Calculated properties

| Compound | Space group | System | Theory | Remark | Result |
|---|---|---|---|---|---|
| amorphous In-Ga-Zn oxide (In:Ga:Zn = 1:2:1) | - | Zn atom (bonded to 4 O; 3.26 Å from the defect) at interstitial H (charge -1; as H on metal; nearest metals Ga at 1.5 Å, Ga at 2.7 Å, In at 2.8 Å, Ga at 3.0 Å and Ga at 3.0 Å) | r²SCAN | such values missed their lab check; a learned potential made the glass; usually not the lowest form at this charge; includes a lasting rearrangement of the glass | ⁶⁷Zn quadrupole coupling constant (C_Q) 9.6 MHz; EFG asymmetry parameter η 0.78 |
| 2H-WS2 | P63/mmc | C on S's site, 2H polytype, at the measured lattice, charge -2 | r²SCAN | - | average partial charge from Bader analysis of 3 tungsten atoms 2.0 Å away from the defect center 1.45 e; net atomic charge from Bader analysis for one S atom 2.8 Å from the center of the defect -0.70 e; average partial charge from Bader analysis of 4 sulfur atoms 3.1 Å away from the defect center -0.72 e; average partial charge from Bader analysis of 2 sulfur atoms 3.2 Å away from the defect center -0.72 e; average partial charge from Bader analysis of 3 tungsten atoms 3.8 Å away from the defect center 1.37 e; average partial charge from Bader analysis of 2 sulfur atoms 3.9 Å away from the defect center -0.68 e |